- reaction Ru(CH2CHCHCH2)(PhEt)* → Ru(CH2CHCHCH)(PhEt)* + H* on Ru(0001) precovered with 7.5 H per nm², 1.59 nm² cell, PhEt: ethylbenzene: harmonic transition-state theory on optB88-vdW//rev-vdW-DF2 (remark: the same calculation in rev-vdW-DF2 missed its lab check on clean surfaces' barriers; a bond is so stretched that an adsorbate may be little more than its pieces; the barrier may be far too high, as the path may not begin at the reactant's lowest pose; may be too fast, as any rise to the separated fragments isn't counted) log10(k_f/s⁻¹) at 200 °C 4.5, log10(k_f/s⁻¹) at 300 °C 5.9, log10(k_f/s⁻¹) at 400 °C 6.8